Compound, Symmetry, Case, Method, out-of-plane strain ε⊥ for the (0001) orientation [%]
hexagonal graphite (carbon), -, -0.5% biaxial strain in the (0001) plane, r2SCAN+rVV10, -0.115
F1 La1 Mg2 Te3, "P6̄m2, No. 187", +0.8% biaxial strain in the (0001) plane, DFT (PBEsol), -0.529
TaNbC2, R-3m, +2.4% biaxial strain in the (0001) plane, DFT (PBE), -1.678
Si5 Sn1, "P3m1, No. 156", +2.4% biaxial strain in the (0001) plane, DFT (r2SCAN), -0.909